Calculated properties

Calculations on orthorhombic BaPtInSn$_{2}$ in Imm2 (-1.6% biaxial strain in the (001) plane) with GGA-PBEsol yield a wavenumber of the lowest-lying optical phonon at the Brillouin zone centre (negative if imaginary) of 50.55 cm-1.
Calculations on monoclinic Ta$_{2}$O$_{5}$ in C2/m with HISS+SOC (remark: doubtful: a label or description may not fit the structure that was computed) yield a calculated bandgap energy of 5.50 eV. Measurements on Ta2O5 (phase not stated) find a band gap of 4.2 eV (300 K).
Calculations on monoclinic SrGa$_{4}$O$_{7}$ in C2/c with GGA-PBEsol (remark: without LO-TO splitting) yield an ω$_{max}$(Γ) of 800 cm-1.
With r²SCAN, we obtain for tetragonal Fr$_{2}$WOCl$_{5}$ in I4mm a volume per atom of 31.4 Å^3/atom.
Calculations on tetragonal Ba$_{2}$CrNbSO$_{5}$ in I4mm with GGA-PBEsol (remark: not the ground state) yield a Hill-averaged shear modulus G$_{H}$ of 73.52 GPa, a Hill Young's modulus E$_{H}$ of 184.0 GPa, a maximum zone-centre vibrational frequency of the computational cell of 671.5 cm-1, a highest spin moment of any atom of 2.448 μB, a Poisson's ratio (Voigt–Reuss–Hill average) of 0.251 and a v$_{L}$ (polycrystal) of 5.994 km s⁻¹.
Calculations on ScBiO2I2 in P4mm (on the lattice of YBiO2I2) with r2SCAN+rVV10 yield a calculated bandgap energy of 2.15 eV.
With PET-OMat-S+D3(BJ) (machine-learned potential), we obtain for trigonal Lu$_{2}$H$_{2}$ClI$_{3}$ in P3m1 a volume per atom of 22.9 Å^3/atom.
With r²SCAN, we obtain for ScZrGa in P4/nmm a volume per atom of 20.6 Å^3/atom.
Calculations on rhombohedral ordered In$_{0.75}$Al$_{0.25}$As in R3m (+0.8% uniaxial strain along [11-20]) with PET-OMat-S+D3(BJ) (machine-learned potential) yield a volume per atom of 27.1 Å^3/atom.
Calculations on trigonal BaSrAg$_{2}$P$_{2}$ in P$\bar{3}$m1 (-1.2% biaxial strain in the (0001) plane) with M05-2X yield a calculated bandgap energy of 2.60 eV.
With MACE-MPA-0 (machine-learned potential), we obtain for hexagonal Ti$_{4}$NiGaC$_{2}$ in P$\bar{6}$m2 an elastic stiffness c44 of 28.81 GPa, a Poisson's ratio (Voigt–Reuss–Hill average) of 0.343, a v$_{L}$ (polycrystal) of 6.220 km s⁻¹, a transverse wave speed c$_{T}$ in a polycrystalline solid of 3.041 km s⁻¹ and a Debye temperature (elastic) of 432.1 K.
With r²SCAN, we obtain for monoclinic Na$_{2}$Hf$_{2}$O$_{5}$ in C2/m a volume per atom of 16.4 Å^3/atom.